{"compound": "MgHg2S3(11-20) slab", "space_group": "P3m1, trigonal", "system": "slab thickness = 6.2 Å", "method": "HSE06@PBE", "E_vac − E_CBM [eV]": 4.06}
{"compound": "rock salt sodium chloride(110) slab", "space_group": "Fm-3m, cubic", "system": "slab thickness = 7.9 Å", "method": "HSE06@PBE", "ionization energy [eV]": 7.34, "expt.": "NaCl (Fm-3m): ionisation energy = 9 eV"}